Computed values

According to r²SCAN, diffusion of the Si self-interstitial along the (103)[010] symmetric tilt grain boundary in C11b MoSi2 (remark: not checked against measurements) has a migration barrier in the easiest direction minus the bulk's, plus the segregation energy of -0.07 eV.